Simulation summary

PBEsol predicts that Al2GaLaZn [Imm2] has a volume per atom of 19.7 Å³ per atom.